At the AM05 level, In1 Sc1 Y1 in P4/nmm (remark: doubtful: it includes the strain energy of another functional's geometry) shows a heat of formation of -0.36 eV/atom.
According to GGA-PBEsol, K2FBr in R-3m has a heat of formation of -2.22 eV/atom.
According to DFT-LDA, Al1 In2 S2 Se2 in C2/m has a heat of formation of -0.67 eV/atom.
According to vdW-DF-cx, Ge4 Pb5 Si3 in P3m1 (remark: doubtful: it includes the strain energy of another functional's geometry) has a heat of formation of 0.34 eV/atom.
According to PET-OMat-S (machine-learned potential), B1 Mg2 in P-3m1 has a heat of formation of -0.05 eV/atom.
According to r²SCAN, Al3 As2 Cu1 Te2 in P-4m2 has a heat of formation of -0.51 eV/atom.
At the DFT-LDA level, La2 N1 Sn1 in R-3m shows a heat of formation of -1.14 eV/atom.
According to MACE-MPA-0 (machine-learned potential), N1 V2 Zn1 in P63/mmc has a heat of formation of -0.72 eV/atom.
According to SevenNet-0 (machine-learned potential), Cu2 Ga1 Zr1 in Fm-3m has a heat of formation of -0.31 eV/atom.
According to r2SCAN+SOC, Zr2N in P-3m1 has a heat of formation of -1.35 eV/atom.
According to DFT-LDA, Cs2SnHgBr6 in R-3 has a heat of formation of -1.44 eV/atom.
At the rSCAN level, Ca2GeTe2F2 in P-4m2 (remark: doubtful: it includes the strain energy of another functional's geometry) shows a heat of formation of -2.24 eV/atom.
At the GGA-PBEsol level, C2 Nb3 in C2/m shows a heat of formation of -0.63 eV/atom.
At the r²SCAN level, AsN2F5 in Immm (remark: doubtful: it includes the strain energy of another functional's geometry) shows a heat of formation of -1.62 eV/atom.
According to HSE, Ag1 Sn1 in P4/nmm (remark: doubtful: it includes the strain energy of another functional's geometry) has a heat of formation of 0.10 eV/atom.
At the PET-OMAD-S (machine-learned potential) level, Bi2 Ca1 Mg2 in P-3m1 shows a heat of formation of -0.58 eV/atom.
At the r2SCAN+SOC level, Cd2 Cs2 Sn1 Te4 in C2/m shows a heat of formation of -0.79 eV/atom.
According to GGA-PBEsol, Co5 Fe1 Te6 in R-3 has a heat of formation of -0.09 eV/atom.
At the r2SCAN+rVV10 level, Hg1 Mg2 S1 Te3 Zn1 in Cm (remark: doubtful: it includes the strain energy of another functional's geometry) shows a heat of formation of -0.77 eV/atom.
According to GGA-PBEsol, RuCuIr2 in Fm-3m has a heat of formation of 0.44 eV/atom.
At the r2SCAN+SOC level, Pt2PdSn in P4/mmm shows a heat of formation of -0.42 eV/atom.
According to HSE, Ag1 Au2 La4 Zn5 in Fmm2 has a heat of formation of -0.52 eV/atom.
According to HSE, Al3 Cu1 Pt2 in P-3m1 has a heat of formation of -0.90 eV/atom.
At the BEEF-vdW level, Nb2 Pd1 in I4/mcm shows a heat of formation of -0.02 eV/atom.